First-principles data

When Nb$_{3}$Co$_{2}$Au$_{3}$ (space group P2/m, No. 10) is calculated with DFT-r2SCAN, the shear modulus is 40 GPa and the Young's modulus is 111 GPa.